First-principles data

[PBE] SnSi4C5 (Imm2), -4.5% biaxial strain in the (001) plane: theoretical band gap = 0.3 eV
[revPBE] orthorhombic HfZrNbN3 (Imm2, no. 44), +0.75% isotropic strain within the (100) plane: theoretical band gap = 0.0 eV